First-principles data

Ga<sub>4</sub>Co<sub>9</sub>Ce (I4/mcm); r2SCAN + SOC; local orbital moment on Ce for spin quantisation along the c axis -0.366 Bohr magnetons; orbital moment of Ce for a-axis magnetisation -0.347 Bohr magnetons